Simulation summary

With r²SCAN+rVV10, we obtain for a single Ru adatom on Cu(111) with 0.25 ML Ti substituted into the top layer (remark: the added element's arrangement is assumed) a d(ad–Ti), shortest, most stable site of 1.97 Å, a z_ad − z_top(clean) at the lowest-energy site of 1.63 Å, a Bader charge q in the most favorable site of -0.39 e and an adatom local spin magnetic moment, magnitude, by Hirshfeld analysis at the energetically most favourable site of 0.01 μB.
With r²SCAN+rVV10, we obtain for a single Zn adatom on bare TiC(100) a d(ad–Ti), shortest, most stable site of 2.80 Å, a z_ad − z_top(clean) at the lowest-energy site of 2.72 Å, a Bader charge q in the most favorable site of 0.02 e and an adatom local spin magnetic moment, magnitude, by Hirshfeld analysis at the energetically most favourable site of 0.00 μB.
Calculations on a single Pt adatom on Ti(0001) under 3% of biaxial tension with PBEsol yield a shortest interatomic distance to Ti at the top of the lowest hopping barrier of 2.45 Å, a height above the topmost atom of the clean surface at the saddle point of the lowest-barrier hop of 1.74 Å and a magnitude of the adatom's Hirshfeld magnetic moment (spin only) at the easiest hop's transition state of 0.00 μB.